- Cu3N in Pm-3m, Sc substituting for Cu, 1 in 24: vdW-DF-cx (remark: doubtful: it includes the strain energy of another functional's geometry) energy of substitution -1.22 eV
- Pd9GaSn2 in P4/mmm, Zn at the Pd position (site 4 of 4), 5.56% Zn: HSE electronic DOS in a window of about ±0.4 eV centered on the Fermi energy 0.179 states/eV per atom